First-principles data

r2SCAN run on MgBe3Te4 (I-42m, tetragonal) finished: magnetization M = 0.00 μB per atom
r²SCAN+rVV10 run on MgAl2CS2 (P-3m1, trigonal) finished: magnetization M = 0.00 μB per atom
r2SCAN run on Y5ThO9 (C2/m) finished: magnetization M = 0.00 μB per atom
r2SCAN run on LiNi16Si24Te8 (P-3m1, trigonal) finished: magnetization M = 0.00 μB per atom